DFT results

compound; symmetry; case; theory; density of states within about 0.2 eV of the Fermi level [states/eV per atom]
Nb3Au; Pm-3n; -0.75% uniaxial strain along [001]; rMS-RPBEl; 1.454